Computed values

## isolated system of one neutral osmium atom and one neutral iridium atom, lowest electronic state found, head-on collision, vs. center-of-mass energy
scalar-relativistic ωB97M-V results
remark: not checked against measurements; lacks spin-orbit coupling, which matters here
r_min(E = 1 eV): 1.801 Å
r_min(E = 3 eV): 1.733 Å
r_min(E = 10 eV): 1.604 Å
r_min(E = 30 eV): 1.436 Å
r_min(E = 100 eV): 1.217 Å

## isolated system of one neutral hafnium atom and one neutral mercury atom, lowest electronic state found, head-on collision, vs. center-of-mass energy
scalar-relativistic PBE0 results
remark: not checked against measurements
r_min(E = 1000 eV): 0.772 Å
r_min(E = 3000 eV): 0.585 Å